Calculated properties

[r2SCAN+U+rVV10] YVI5 (space group P-3): theoretical electronic band gap = 2.2 eV
[r2SCAN+rVV10] monoclinic GeIr2O7 (space group P2/m, monoclinic): E_f = -1.0 eV atom⁻¹
[HSEsol] Ba2Sb2Te5 (space group P212121), no spin: E_f = -1.0 eV atom⁻¹
[r2SCAN+U] tetragonal copper cobalt oxide (Cu5Co13O24) (space group I-4m2, tetragonal): volume per atom = 9 Å³/atom
[r2SCAN+U] monoclinic NaVO(AsO4) (space group P2_1/c, monoclinic): theoretical electronic band gap = 1.6 eV
[DFT-PBEsol] Co2Ni (space group Pnma): site magnetic moment (max.) = 1.68 Bohr magnetons, volume magnetization μ0M = 1.46 T, absolute value of the spin polarization at EF = 62 %, energetic preference for ferromagnetism over the lowest-lying alternative ordering = 110 meV per magnetic atom
[r2SCAN+rVV10] BiVSiO6 (space group P21/c): density = 4.85 g/cc, energy relative to competing phases = 114 meV atom⁻¹, cohesive energy Ec = 5.62 eV atom⁻¹
[revTPSS] cubic YFeCo4 intermetallic (space group F-43m, cubic): density = 8.05 g/cc, density of states at the Fermi level = 0.87 per eV per atom